DFT results

Zr$_{5}$Mo$_{2}$Ge$_{2}$C$_{6}$ (P6$_{3}$/mmc) by LDA => bulk modulus B$_{0}$ 222 GPa
Ga$_{38}$As$_{33}$ (P31m), (11$\bar{2}$0) facet by r²SCAN+rVV10 => surface energy γ 1.00 J/m2
Hf$_{11}$Au$_{6}$N$_{6}$ (Pmmn) by r²SCAN => density 15.28 g/cm^3, decomposition energy (negative if stable) 30 meV/atom, E$_{coh}$ 6.45 eV per atom, D(E$_{F}$) 0.32 per eV per atom
Pt$_{6}$Al$_{3}$Ge$_{2}$Si (P2$_{1}$) by r²SCAN => formation energy per atom -0.81 eV per atom
BaThAs2 (R-3m), (10-14) surface, slab: large by the study of adsorption in HSE06+D4 (starting from r²SCAN's structures) => ΔE$_{ads}$(CO) at the HSE06-D4 level -0.63 eV
MgNiIr4Zn2 (Pmm2), (010) surface by r²SCAN => surface energy γ 1.73 J/m2
Cs$_{2}$LiCuTe$_{2}$ (P$\bar{4}$m2) by HSE06+D3 => formation energy per atom -0.97 eV per atom
Be$_{2}$Si$_{2}$C$_{3}$ (P4$_{2}$/nmc) by r²SCAN+rVV10 => formation energy per atom -0.18 eV per atom
RaPt$_{2}$ (P6/mmm), (10$\bar{1}$2) facet by r²SCAN+rVV10 => surface energy γ 1.20 J/m2
CdTe (I$\bar{4}$3d) by a fit to the RPA's screening (on r²SCAN's bands) => screening parameter 1.14 Å⁻¹
Zr2CS2 (P-3m1) by r²SCAN => shear modulus G 23 GPa, Young's modulus 58 GPa
WGa$_{2}$ (Cmcm), (131) facet by r²SCAN => E$_{vac}$ − E$_{F}$ 4.46 eV
Ni$_{3}$Ga$_{2}$Ge (P6/mmm) by r²SCAN => volume per atom 13.9 Å³/atom
YTaSb$_{2}$O$_{7}$ (C222$_{1}$) by HSE06 => calculated smallest direct gap 3.23 eV
CoGa2 (P4/mmm) by r²SCAN => density 7.52 g/cm^3, decomposition energy (negative if stable) -16 meV/atom, E$_{coh}$ 3.67 eV per atom, D(E$_{F}$) 0.52 per eV per atom
Ac4FeAl3O12 (R-3m) by r²SCAN+U => largest atomic magnetic moment 3.99 μB, μ_0M_s 0.00 T, magnetic energy difference ΔE = E$_{other}$ − E$_{FM}$ (lowest-energy other order) -8 meV per magnetic atom